First-principles data

Task: estimate the HSE06 on r2SCAN geometries result for a Ga atom (bonded to 4 O; 3.48 Å from the defect) at an O vacancy holding one H (charge -1; as H on metal; the missing O was bonded to 2 In and 1 Ga; nearest metals Zn at 1.7 Å, In at 2.0 Å, In at 2.5 Å, Zn at 3.0 Å and Ga at 3.5 Å) in amorphous phase of InGaZnO$_4$ (270 K/ps quench) (remark: such values missed their lab check; a learned potential made the glass; it may ionize in a larger cell; metals trap two of the electrons, and in HSE06 such forms are almost never as stable as charge +1).
Answer: ⁷¹Ga quadrupole coupling constant (C_Q) 20.2 MHz